Calculated properties

Within TASK, V_Zn near the a-Al2O3/a-InGaZn4O7 interface (2.4 Å into the a-InGaZn4O7 from interface 1) (remark: one site in one model; shallow levels aren't counted; includes a wider rearrangement of the stack) is found to have a stable charge state q for any EF in the a-InGaZn4O7 gap of -2 e. substitutional Al on an Zn site near the amorphous HfO2/amorphous InGaZn4O7 interface (2.3 Å into the a-InGaZn4O7 from interface 1) was studied in DFT (r2SCAN) (remark: one site in one model; shallow levels aren't counted), where its stable charge state q for any EF in the a-InGaZn4O7 gap equals 1 e.